DFT results

According to LAK, ordered Ba2.5Sr0.5TaN3 [Amm2, no. 38] (remark: doubtful: it includes the strain energy of another functional's geometry) has an enthalpy of formation of -1.0 eV per atom. According to DFT-PBEsol, a Sn_{Al} center in AlNiCo2 [P4/mmm, no. 123] (1-in-8 replacement) has a density of states within about 0.4 eV of the Fermi energy of 1.195 states/eV per atom, a spin polarization around the Fermi energy of -62.31 %, a net spin magnetization integrated over the cell of 21.93 μ_B and a highest spin moment of any atom of 1.343 μ_B. At the optPBE-vdW level, a Mo_{Ti} center in B2 RuTi [Pm-3m, no. 221] (1-in-16 replacement) shows a density of states within about 0.4 eV of the Fermi energy of 0.453 states/eV per atom. According to DFT-r2SCAN, a neutral V_{K} center (3-fold site) in NbK7As4 [Pmn21, no. 31] (24-atom supercell) has a mean radial displacement of the defect's first coordination shell (positive outward) of 0.093 Å and a largest displacement magnitude among host-lattice atoms of 0.279 Å. At the PBEsol+D3 level, HgCaSrAs2(010) surface [Cmc21, no. 36] (17.0 Å thick film) shows a theoretical minimum direct band gap of 0.384 eV. According to PET-OMAD-S+D3(BJ) (machine-learned potential), a sheet of HfZr2S3Se3 [R3] (1 layer) has a cleavage energy of 0.7 J m⁻². At the WC level, a Hg_{In} center in a sheet of InSbO3 (1-in-6 replacement) shows a WF of 5.3 eV. According to DFT-PBEsol, a slab model of the (110) surface of SnLi2K2Te4 (~9 Å thick, indexed on the ordered crystal's axes, outermost Te replaced by S) has an average nearest-neighbour interatomic distance of 2.754 Å, a geometric thickness (center to center of the outermost atoms) of 7.256 Å and a minimum distance d_min from a substitution site to any atom in the rest of the slab of 2.386 Å.